First-principles data

formula	functional	remark	result
single Ru adatom on single-layer WS₂ with its in-plane lattice constant expanded by 1.5% in both directions	rev-vdW-DF2	the same calculation in r2SCAN+rVV10 missed its lab check on barriers	lowest hopping diffusion barrier 1.106 eV
single W adatom on Ru(1 ML, pseudomorphic)/Cu(111)	r²SCAN+rVV10	not checked against measurements; the adatom is metastable, as it's lower once it enters or rearranges the surface; it may sink or react before it hops; the adatom is partly embedded, or the surface buckles under it; the slab's magnetism may be an artefact; the added element's arrangement is assumed	lowest hopping diffusion barrier 0.790 eV; activation barrier for atomic exchange between the adatom and the surface layer 0.936 eV
a single Ag adatom on W(110) under 1.5% of biaxial tension	r²SCAN+rVV10	not checked against measurements	lowest hopping diffusion barrier 0.221 eV
Au adatom on Re(0001)	GGA-PBEsol	the same calculation in r2SCAN+rVV10 missed its lab check on barriers	lowest hopping diffusion barrier 0.235 eV
Zn adatom on Ir(100)	r²SCAN+rVV10	this method missed its lab check on barriers	lowest hopping diffusion barrier 0.761 eV
O adatom on Zr(0001)	r²SCAN+rVV10	this method missed its lab check on barriers; the slab's magnetism may be an artefact	lowest hopping diffusion barrier 0.838 eV
one nitrogen atom adsorbed on a 1T-phase HfS₂ monolayer	HSE06//r²SCAN+rVV10	the same calculation in r2SCAN+rVV10 missed its lab check on barriers; the adatom is metastable, as it's lower once it enters or rearranges the surface; it may sink or react before it hops; the program warned about an electronic state	lowest hopping diffusion barrier 1.431 eV
isolated Ru atom on Co(0001) precovered with 1/4 monolayer of I	RPBE	not checked against measurements; the search for paths was incomplete; the added element's arrangement is assumed	lowest hopping diffusion barrier 0.384 eV; adatom migration barrier for hopping in the second most favorable direction 0.393 eV
Os adatom on Rh(110)	r²SCAN+rVV10	this method missed its lab check on barriers; functionals disagree on its spin; the slab's magnetism may be an artefact	lowest hopping diffusion barrier 0.585 eV; adatom migration barrier for hopping in the second most favorable direction 1.950 eV; activation barrier for atomic exchange between the adatom and the surface layer 0.543 eV
lone nitrogen adatom on otherwise adsorbate-free β-Si₃N₄(0001)	GGA-PBEsol	the same calculation in r2SCAN+rVV10 missed its lab check on barriers; it may sink or react before it hops; the surface is metastable, as it has a lower form	lowest hopping diffusion barrier 2.572 eV
a single Co adatom on Mo(110) with Zn in a quarter of its top layer	GGA-PBEsol	not checked against measurements; the added element's arrangement is assumed	lowest hopping diffusion barrier 0.905 eV; activation barrier for atomic exchange between the adatom and the surface layer 0.744 eV
single Mn adatom on single-layer MoS₂ with its in-plane lattice constant expanded by 3% in both directions	r²SCAN+rVV10	this method missed its lab check on barriers; may depend on the cell and k-mesh; assumes that the spin changes freely along the path; functionals disagree on its spin	lowest hopping diffusion barrier 0.267 eV
a single Pb adatom on bare TiN(111), ending in Ti	r²SCAN+rVV10	this method missed its lab check on barriers; the program warned about an electronic state; the slab's magnetism may be an artefact	lowest hopping diffusion barrier 0.067 eV
a single Mg adatom on Fe(100)	r²SCAN+rVV10	this method missed its lab check on barriers	lowest hopping diffusion barrier 0.307 eV; activation barrier for atomic exchange between the adatom and the surface layer 0.936 eV
a single Ag adatom on Au(111) under 3% of biaxial tension	RPBE	not checked against measurements	lowest hopping diffusion barrier 0.078 eV
a single W adatom on θ-TaN(0001), with a full layer of NH in the places of the next N	RPBE	the same calculation in r2SCAN+rVV10 missed its lab check on barriers; the adatom is metastable, as it's lower once it enters or rearranges the surface; it may sink or react before it hops; it has partly or wholly broken a bond of the surface; an idealized termination	lowest hopping diffusion barrier 1.978 eV
single Pb atom adsorbed on clean AlN(101̄0)	HSE06//r²SCAN+rVV10	the same calculation in r2SCAN+rVV10 missed its lab check on barriers; assumes that the spin changes freely along the path	lowest hopping diffusion barrier 0.230 eV; adatom migration barrier for hopping in the second most favorable direction 1.144 eV
one Cl adatom on bare α-quartz SiO₂(0001) with a siloxane-closed (Si–O–Si) termination	r²SCAN+rVV10	this method missed its lab check on barriers; the search for paths was incomplete	lowest hopping diffusion barrier 0.068 eV; adatom migration barrier for hopping in the second most favorable direction 0.076 eV
lone Mo adatom on the Ga-alloyed Al(111) surface, with Ga in 25% of top-layer sites	r²SCAN+rVV10	not checked against measurements; the adatom is metastable, as it's lower once it enters or rearranges the surface; functionals disagree on its spin; the added element's arrangement is assumed	lowest hopping diffusion barrier 0.143 eV; activation barrier for atomic exchange between the adatom and the surface layer 0.071 eV
Si adatom on Hf(0001)	RPBE	the same calculation in r2SCAN+rVV10 missed its lab check on barriers; the slab's magnetism may be an artefact	lowest hopping diffusion barrier 0.257 eV
a single Sb adatom on Ni(111)	r²SCAN+rVV10	this method missed its lab check on barriers	lowest hopping diffusion barrier 0.090 eV
a single Ag adatom on Ag(110)	GGA-PBEsol	the same calculation in r2SCAN+rVV10 missed its lab check on barriers	lowest hopping diffusion barrier 0.319 eV; adatom migration barrier for hopping in the second most favorable direction 1.091 eV; activation barrier for atomic exchange between the adatom and the surface layer 0.343 eV
isolated Ag adatom on an h-BN monolayer	r²SCAN+rVV10	this method missed its lab check on barriers; the search for paths was incomplete	lowest hopping diffusion barrier 0.005 eV